Calculated properties

Task: estimate the GGA-PBEsol result for CN3Ti4 [C2/m] (uniaxial strain ε = -0.8% along [100]).
Answer: lattice constant a 9.840 Å, lattice constant b 2.993 Å, lattice constant c 5.182 Å, density 5.423 g/cm³, mean distance to the nearest neighbour 2.102 Å and shortest distance from C to its first shell of neighbours 2.099 Å

Task: estimate the GGA-PBE result for Mn2Ti Laves phase ((0001)-plane biaxial strain: -2%).
Answer: lattice constant a 4.634 Å, lattice constant c 7.965 Å, density 7.072 g/cm³, mean distance to the nearest neighbour 2.436 Å, shortest distance from Ti to its first shell of neighbours 2.723 Å and longest distance from Ti to its first shell of neighbours 2.967 Å
Experiment gives unstrained Mn2Ti (MgZn2 type (C14), P63/mmc) a = 4.81, c = 7.88 Å.

Q: What does GGA-PBEsol give for double perovskite barium yttrium tantalate [Fm-3m] (at a pressure of 2.5 GPa)?
A: The volume is 14.7 Å³ per atom.

Q: What does HSE06 give for ordered Cd0.5Zn0.5O [R3m] (fixed MgZnO2 cell)?
A: The theoretical band gap is 0.97 eV.

Q: What does PET-OMat-S (machine-learned potential) give for AgAl4Ni2Ru [P4/mmm]?
A: The energy of formation is -0.47 eV per atom.

Task: estimate the revTPSS result for KSe3Ta [Pm-3m].
Answer: volume 26.3 Å³ per atom

Q: What does GGA-PBEsol give for ordered Cd0.75Zn0.25S0.5Se0.5 [P3m1]?
A: The energy of formation is -0.58 eV per atom.

Task: estimate the GGA-PBEsol result for ordered HgS0.5Se0.5 [P3m1] ((0001)-plane biaxial strain: -1.2%) (remark: without LO-TO splitting).
Answer: top optical phonon 250 cm⁻¹

Q: What does MACE-MPA-0 (machine-learned potential) give for Al4TaTi [Imma] (uniaxial strain ε = +1.5% along [010])?
A: The energy relative to the unstrained cell is 1.254 meV/atom and the uniaxial stress, positive in tension is 1.705 GPa.

Task: estimate the LDA result for CuAu-ordered AlGaAs2 [P-4m2].
Answer: hole mass (harmonic mean over directions) 0.153 m_e

Task: estimate the r²SCAN result for ordered W0.5Mo0.5N [P3m1] ((0001)-plane biaxial strain: -4.5%).
Answer: density of states within about 0.2 eV of the Fermi level 0.345 states/eV per atom

Task: estimate the GGA-PBE result for CaCN2 (calcium carbodiimide) [R-3m] ([0001], [1-100] shear strain component = +3%).
Answer: mean electron mass 0.62 electron masses

Q: What does CHGNet 0.3.0 (machine-learned potential) give for BaSr3Si4N8 [Cm] (+1.5% biaxial strain in the (001) plane)?
A: The energy relative to the unstrained cell is 3.190 meV/atom and the mean in-plane stress, positive in tension is 2.282 GPa.

Q: What does GGA-PBEsol give for a freestanding sheet of SiP (silicon monophosphide)?
A: The mean distance to the nearest neighbour is 2.263 Å, the height between the outermost atoms is 4.731 Å, the lattice constant a is 3.538 Å, the lattice constant b is 20.25 Å and the mean distance from the Si site to its 4 nearest neighbours is 2.289 Å.

Task: estimate the GGA-PBE result for Co2Pd [C2/m].
Answer: density of states within about 0.2 eV of the Fermi level 1.091 states/eV per atom, spin polarisation near the Fermi level -74.32 % and largest spin moment on one atom 1.825 μB

Task: estimate the GGA-PBEsol result for L12 Ni3Pt [Pm-3m].
Answer: elastic constant C44 142.1 GPa, largest spin moment on one atom 0.679 μB, Poisson's ratio (Hill average) 0.311, longitudinal speed of sound in a polycrystal 5.311 km/s, transverse speed of sound in a polycrystal 2.784 km/s and elastic Debye temperature 408.8 K